Calculated properties

Within optB88-vdW//r2SCAN+rVV10, (1-ethyl-1,4-cyclohexadiene)(ethylbenzene)ruthenium adsorbed on a full inhibitor layer of trimethoxy(propyl)silane (bound by Si(nPr)(OMe)3 + H* → SiC5H13O2* + CH4O; 2.8 per nm²), less one molecule per cell, on a-SiO2 (4.1 OH/nm²) (surface cell area 1.45 nm²) (remark: not checked against measurements; one patch of a glass that a learned potential made; the slab has a lower form) is found to have a molecular adsorption energy (negative if bound) of -1.34 eV.